* VAu2 on AlGaN2(0001): r2SCAN interface energy per unit area 1.01 J/m²
* AlGaAs2(001)/Tm interface: r2SCAN interface energy per unit area -2.50 J/m²
* 3C-SiC(110)/Cr3Ga interface: r2SCAN interface energy per unit area 2.62 J/m²
* O-terminated diamond(001)/Zr2Ga interface: r2SCAN interface energy per unit area -5.80 J/m²
* InAlP2(110)/Hf interface: r2SCAN interface energy per unit area -1.05 J/m²
* BP(001)/Ta2B interface: r2SCAN interface energy per unit area 1.82 J/m²
* Si(001)/HfSi2 interface, with Mo segregation: r2SCAN interface energy per unit area 1.06 J/m²
* Ni3B on SiGe(001): r2SCAN interface energy per unit area 0.24 J/m²
* W on AlAs(110): r2SCAN interface energy per unit area 2.01 J/m²
* InAlAs2(110)/W interface: r2SCAN interface energy per unit area 2.01 J/m²
* GaAs(001)/Zr2Cu interface: r2SCAN interface energy per unit area -0.77 J/m²
* TiTe on β-Ga2O3(001): r2SCAN interface energy per unit area -2.08 J/m²